{"compound": "HfTiTe4", "space_group": "P2/m", "system": "In-for-Hf substitution (In_Hf), 1/4 substitution", "method": "HSE06+D3(BJ)", "substitution energy E_sub [eV]": 2.81}
{"compound": "BaPtGa2", "space_group": "R-3m", "system": "Y-for-Ba substitution (Y_Ba), 1/8 substitution", "method": "PET-OMat-S (machine-learned potential)", "substitution energy E_sub [eV]": 0.16}
{"compound": "LuAgSn", "space_group": "P31m", "system": "Sb-for-Sn substitution (Sb_Sn) (next to 3 Ag and 6 Lu), 1/9 substitution", "method": "HSE", "substitution energy E_sub [eV]": -0.23}
{"compound": "Sr2ZnAsBi", "space_group": "P-1", "system": "Cs-for-Sr substitution (Cs_Sr) (3-fold site), 1/12 substitution", "method": "vdW-DF-cx", "remark": "doubtful: it includes the strain energy of another functional's geometry", "substitution energy E_sub [eV]": 2.16}
{"compound": "NbAs2", "space_group": "C2/m", "system": "W substituting for Nb, 1 in 16", "method": "HSE", "remark": "doubtful: it includes the strain energy of another functional's geometry", "substitution energy E_sub [eV]": 1.55}
{"compound": "Mo2VSnS8", "space_group": "P3m1", "system": "Sb-for-Mo substitution (Sb_Mo) (site 1 of 2), 1/6 substitution", "method": "SOGGA", "remark": "doubtful: it includes the strain energy of another functional's geometry", "substitution energy E_sub [eV]": 4.38}
{"compound": "MgNi2Sb", "space_group": "Fm-3m", "system": "Ag substituting for Ni, 1 in 16", "method": "LDA", "remark": "doubtful: it includes the strain energy of another functional's geometry", "substitution energy E_sub [eV]": 0.82}
{"compound": "chalcopyrite CdSnP2", "space_group": "I-42d", "system": "Ti substituting for Sn, 1 in 8", "method": "GGA-PBEsol", "substitution energy E_sub [eV]": -0.60}
{"compound": "CoSn2", "space_group": "I4/mcm", "system": "Cr-for-Co substitution (Cr_Co), 1/8 substitution", "method": "r²SCAN", "remark": "doubtful: the cells may be in different spin or electronic states, so their differences needn't come from the stated change", "substitution energy E_sub [eV]": -0.02}
{"compound": "TaMo2B2", "space_group": "P4/mbm", "system": "C-for-B substitution (C_B), 1/12 substitution", "method": "SG4", "substitution energy E_sub [eV]": 2.05}
{"compound": "orthorhombic LaInO3", "system": "Y-for-In substitution (Y_In), 1/8 substitution", "method": "optB88-vdW", "remark": "doubtful: it includes the strain energy of another functional's geometry", "substitution energy E_sub [eV]": -5.26}
{"compound": "Hg5ZnS3Se3", "space_group": "P3m1", "system": "Sb-for-Se substitution (Sb_Se) (site 1 of 3), 1/9 substitution", "method": "r²SCAN", "substitution energy E_sub [eV]": 1.38}
{"compound": "ScAlN2", "space_group": "Pm", "system": "Ga substituting for Al (site 3 of 4), 1 in 8", "method": "r2SCAN+D3(BJ)", "substitution energy E_sub [eV]": 1.95}
{"compound": "Y2Pt3PdGa4", "space_group": "C222", "system": "Zn-for-Ga substitution (Zn_Ga) (site 2 of 3), 1/12 substitution", "method": "r2SCAN+rVV10", "substitution energy E_sub [eV]": 0.43}
{"compound": "Cd2HgZnTe4", "space_group": "Amm2", "system": "B replacing Zn, 1 of 4 replaced", "method": "r²SCAN", "remark": "doubtful", "substitution energy E_sub [eV]": 3.54}
{"compound": "Heusler NbCo2Al", "space_group": "Fm-3m", "system": "Ni-for-Co substitution (Ni_Co), 1/16 substitution", "method": "GGA-PBEsol", "substitution energy E_sub [eV]": 0.19}
{"compound": "TaMo3Ge4Si4", "space_group": "Pm", "system": "Ga-for-Si substitution (Ga_Si) (next to 3 Ge, 3 Mo, 2 Si and 2 Ta), 1/8 substitution", "method": "HSE", "substitution energy E_sub [eV]": 0.92}
{"compound": "γ2-Mn5Al8", "system": "In-for-Al substitution (In_Al) (next to 8 Al and 3 Mn), 1/16 substitution", "method": "MACE-MPA-0 (machine-learned potential)", "substitution energy E_sub [eV]": 1.12}
{"compound": "Cd2GeAs4", "space_group": "Pnma", "system": "Al-for-Ge substitution (Al_Ge), 1/4 substitution", "method": "LDA", "remark": "doubtful: it includes the strain energy of another functional's geometry", "substitution energy E_sub [eV]": -0.33}
{"compound": "Cu2ZnGeTe4", "space_group": "I-42m", "system": "Hf-for-Zn substitution (Hf_Zn), 1/4 substitution", "method": "r2SCAN+rVV10", "substitution energy E_sub [eV]": 0.45}
{"compound": "Pd2AuAl", "space_group": "P4/mmm", "system": "Li-for-Pd substitution (Li_Pd), 1/16 substitution", "method": "r²SCAN", "substitution energy E_sub [eV]": 0.29}
{"compound": "In3Ga2AlSb6", "space_group": "P-4m2", "system": "B-for-Ga substitution (B_Ga), 1/4 substitution", "method": "HSE", "remark": "doubtful: it includes the strain energy of another functional's geometry", "substitution energy E_sub [eV]": 2.23}
{"compound": "CuAu-ordered CuAlS2", "system": "Co-for-Cu substitution (Co_Cu), 1/16 substitution", "method": "SevenNet-l3i5 (machine-learned potential)", "substitution energy E_sub [eV]": 0.81}
{"compound": "Cu3AsSe4", "space_group": "I-42m", "system": "Ru substituting for Cu (site 2 of 2), 1 in 12", "method": "N12", "substitution energy E_sub [eV]": 0.91}